Calculated properties

crystal & symmetry & system & functional & calculated energy band gap [eV] \\
\hline
Ga5AlP6 & C222 & - & GGA-PBEsol & 1.5 \\
GeSiO$_4$ & P$\bar{4}$2$_1$m & +2.4% biaxial strain in (100), no Poisson relaxation & GGA-PBEsol & 2.2 \\
Co$_2$Ru$_4$WMo & P$\bar{6}$m2 & (0001) plane strained biaxially by +1% & revPBE & 0.0 \\
Al4TeSe2S & P3m1 & on the lattice of Ga4TeSe2S & r²SCAN & 1.2 \\